DFT results

Crystal	Symmetry	Method	Calculated direct band gap [eV]
Cs1 Ge1 In1 Te4	P2	DFT-HSE06	1.16